crystal	symmetry	system	theory	remark	result	measured
(110) ZrTi2Ge surface	#86	-	r2SCAN+rVV10	-	surface energy 1.92 J/m²	-
YZn3P3	#63	-	DFT-r2SCAN	-	net moment 0.00 μB per atom	-
tetra-auricupride (CuAu)	-	(101) surface	DFT-r2SCAN	-	adsorption energy of whole H2O in r2SCAN -0.32 eV	-
K2NiF4-type Ca2SiO4	-	-	DFT-r2SCAN	-	density 3.86 g/cm³; energy above competing phases 153 meV/atom; cohesive energy 6.06 eV/atom	Ca2SiO4 (larnite, β, P21/c): density = 3.338 g/cm³ (298 K, X-ray diffraction)
Na2Zn(PO4)(OH)	#14	-	DFT-r2SCAN	-	net moment 0.00 μB per atom	-
(110) WReB surface	#69	-	DFT-r2SCAN	-	surface energy 3.35 J/m²	-
(21-30) YAuO2 surface	#194	-	DFT-r2SCAN	-	surface energy 0.97 J/m²	-
GaCrO3	#148	-	DFT-r2SCAN	-	net moment 0.00 μB per atom	-
KSmTe2	#166	-	DFT-HSE06	4f levels left out	computed band gap 1.94 eV	-
Ruddlesden–Popper Ba3Zr2O7	-	-	HSE06 with spin-orbit coupling where it matters, at 300 K	-	density-of-states mass of the electrons in HSE06 1.06 mₑ	-
Ce3Ni6Si2	#229	-	DFT-PBEsol	-	log10 of the Kondo temperature in K 3.8; share of the time for which Ce's 4f shell is empty, in the Kondo model 45 %; depth of Ce's 4f level below the Fermi level, without mixing 0.80 eV; mean strength of the 4f shell's mixing over the 3 eV below the Fermi level 210 meV	-
(010) Sr2CrMoO6 surface	#12	-	r2SCAN+U	with the H2O split	adsorption energy of H2O on a metal or metalloid ion -2.12 eV; adsorption energy of CO on a metal or metalloid ion less that of H2O 0.96 eV	-